First-principles data

HSEsol run on orthorhombic TiBa2OS3 in Immm, on the lattice of Ba2HfOS3 finished: calculated minimum direct band gap = 1.720 eV
DFT-r2SCAN run on rhombohedral ordered LaAs0.8Sb0.2 in R-3m finished: V/N = 31 Å3/atom
LDA+U run on InCrGaF6 in C2 finished: net magnetization = 0.4 μ_B/atom
DFT (LDA) run on MnGeO3 in R32 (remark: not the ground state) finished: near-Fermi-level density of states (DOS, window half-width ≈ 0.2 eV) = 0.124 states/eV per atom, DOS spin polarization near EF = 91.81 %, largest local spin magnetic moment μ_spin = 4.726 Bohr magnetons; vs experiment: MnGeO3 (orthorhombic, Pbca): ordered moment = 4.37 μB (for Mn, 1.1 K, Mn I site)
PET-OMat-S (machine-learned potential) run on rhombohedral HfCrCN in R3m (remark: not the ground state) finished: elastic constant C44 = 135.3 GPa, Poisson's ratio νH in the Hill approximation = 0.239, vL (polycrystal) = 6.384 km s⁻¹, transverse elastic wave velocity in the polycrystal = 3.738 km s⁻¹, θD from the mean sound velocity = 561.4 K
PET-OMat-S (machine-learned potential) run on orthorhombic Co5NiMoTi in Pmm2 finished: lowest q = 0 optical phonon frequency ν_opt (minus sign if imaginary) = 143.0 cm^-1
BEEF-vdW run on BiTe in Fm-3m finished: near-Fermi-level density of states (DOS, window half-width ≈ 0.2 eV) = 0.871 states/eV per atom, Hill-averaged shear modulus GH = 8.69 GPa, E_Hill = 24.40 GPa, elastic constant C11 = 95.33 GPa, elastic constant C12 = 16.14 GPa, elastic constant C44 = 0.68 GPa
DFT-r2SCAN run on Zr4Ru2NiGa in R-3m, +1.6% uniaxial strain along [0001] finished: lattice parameter a = 4.602 angstrom, c-axis lattice parameter = 23.04 angstrom, theoretical density = 8.197 g/cm^3, mean NN distance = 2.798 angstrom, shortest Ga nearest-neighbour distance = 2.860 angstrom, longest center-to-vertex distance in the Ga coordination polyhedron = 3.275 angstrom
r2SCAN+D3(BJ) run on monoclinic SbPTe3 in C2/m finished: average nearest-neighbor distance at the 5-coordinate P site = 2.860 angstrom
DFT-HSE06 run on CoSb2-type iridium pernitride, +0.5% uniaxial strain along [010] finished: V/N = 9 Å3/atom
DFT-HSE06 run on Ba2Bi2O5 in Ima2, -1.5% biaxial strain in the (001) plane (remark: doubtful: two programs disagree under PBEsol) finished: longest center-to-vertex distance in the Bi coordination polyhedron = 2.660 angstrom
HISS run on tetragonal Au3Co in I4/mmm (remark: not the ground state) finished: net magnetization = 0.6 μ_B/atom
optPBE-vdW run on weberite-type NbLa3O7 in Pnma, -2.4% biaxial strain in the (100) plane (remark: doubtful) finished: electron effective mass = 1.68 mₑ
r2SCAN0 run on tetragonal Al2LuYO6 in P4/mmm finished: calculated minimum direct band gap = 5.915 eV
DFT-HSE06 run on trigonal Al2GaAs3 in P3m1 finished: calculated bandgap = 2.0 eV
DFT-r2SCAN run on rhombohedral Ni3Ba in R-3m finished: formation energy per atom = 0.0 eV per atom
HSE06+D3 run on triclinic C12H4F4Cl2O2 in P-1 finished: lattice parameter a = 5.803 angstrom, cell length b = 5.760 angstrom, c-axis lattice parameter = 9.510 angstrom, theoretical density = 1.750 g/cm^3, mean NN distance = 1.267 angstrom
PET-MAD-S 1.6 (machine-learned potential) run on Pt3AuSn8 in R-3 finished: Hill-averaged shear modulus GH = 9.50 GPa, E_Hill = 27.51 GPa, elastic constant C11 = 105.7 GPa, elastic constant C12 = 79.48 GPa, elastic constant C13 = 81.40 GPa, elastic constant C33 = 109.9 GPa
MS-B86bl run on In6AlP5Sb2 in R3m, -2.4% biaxial strain in the (0001) plane finished: V/N = 27 Å3/atom
DFT-r2SCAN run on cubic tungsten trisulphide (WS3) in Pm-3m finished: lattice parameter a = 4.666 angstrom, theoretical density = 4.577 g/cm^3, mean NN distance = 2.333 angstrom, shortest S nearest-neighbour distance = 2.333 angstrom, longest center-to-vertex distance in the S coordination polyhedron = 2.333 angstrom
DFT-HSE06 run on Sc4IrCu3 in P4/mmm finished: elastic constant C33 = 142.0 GPa, elastic constant C44 = 60.86 GPa, Poisson's ratio νH in the Hill approximation = 0.285, vL (polycrystal) = 5.065 km s⁻¹, transverse elastic wave velocity in the polycrystal = 2.780 km s⁻¹, θD from the mean sound velocity = 357.7 K
DFT-PBEsol run on hexagonal Ir6FeTi in P-6m2 (remark: not the ground state) finished: near-Fermi-level density of states (DOS, window half-width ≈ 0.2 eV) = 0.790 states/eV per atom, DOS spin polarization near EF = 31.40 %, Hill-averaged shear modulus GH = 165.8 GPa, E_Hill = 422.6 GPa, elastic constant C11 = 561.1 GPa, elastic constant C12 = 178.8 GPa
MACE-MPA-0 (machine-learned potential) run on rhombohedral Ga2Hf5C3 in R-3m, -1.6% biaxial strain in the (10-10) plane finished: V/N = 15 Å3/atom
DFT-r2SCAN run on orthorhombic GaInSc3N5 in Imm2 finished: calculated minimum direct band gap = 1.533 eV